Computed values

## trigonal LaNiO6I(11-20) slab (space group P312, no. 149), film 10.4 angstroms in thickness
SOGGA results
electron affinity χ: 5.2 eV

## monoclinic SrV3O8(110) slab (space group C2/m, no. 12), film 4.7 angstroms in thickness
HSE06 results
electron affinity χ: 4.8 eV

## rhombohedral K4ZnSb2(10-10) slab (space group R-3m, no. 166), film 5.1 angstroms in thickness
r2SCAN+D3(BJ) results
electron affinity χ: 1.3 eV

## monoclinic CoPS(010) slab (space group P2_1/c, no. 14), film 10.7 angstroms in thickness
LDA results
electron affinity χ: 4.9 eV